Simulation summary

When rhombohedral Bi2 In1 Li1 O6 (R3) is calculated with DFT-r2SCAN, the ΔE$_f$ is -1.4 eV per atom.
We ran DFT-r2SCAN on orthorhombic Ga1 Ge1 Si1 V9 (Pmm2) and found that its ΔE$_f$ is -0.4 eV per atom.
We ran r2SCAN+U on tetragonal sodium cobalt pyrophosphate and found that its ΔE$_f$ is -2.3 eV per atom.
When rhombohedral Li3 S8 V1 Y3 (R$\bar{3}$m) is calculated with DFT-r2SCAN, the ΔE$_f$ is -1.8 eV per atom.
We ran DFT-r2SCAN on PrAgOSe (P4/nmm) and found that its ΔE$_f$ is -2.1 eV per atom.
When Ca5Ge2Sb2 (Cmce) is calculated with r2SCAN+rVV10, the ΔE$_f$ is -0.9 eV per atom.
We ran DFT-r2SCAN on tetragonal Co1 Hf1 Mn1 Zr1 (P4mm) and found that its ΔE$_f$ is -0.2 eV per atom.
When trigonal C2 Sc1 Zr3 (P$\bar{3}$m1) is calculated with DFT-r2SCAN, the ΔE$_f$ is -0.6 eV per atom.